DFT results

DFT-r2SCAN gives Zr on Hf's site in monoclinic HfO2 (P21/c) (in its lowest form at each charge) (remark: not checked against measurements) a relaxation volume in charge state 0 of 0.8 Å3, a slope of the defect formation energy versus biaxial strain in the (001) plane (tensile positive) for charge state 0 of -15 meV/% and a dE_f/dε (uniaxial stress ∥ [100], tensile ε > 0, q = 0) of -4 meV/%. DD-r2SCAN predicts that Y substituting for Al (Y_Al) in alpha-Al2O3 (R-3c, #167) (lowest-energy configuration for each charge state) (remark: not checked against measurements) has a defect relaxation volume in charge state +1 at EF = E_VBM of 14.4 Å3 and a charge-state +1 relaxation volume, Fermi level pinned to the conduction band edge of 22.4 Å3.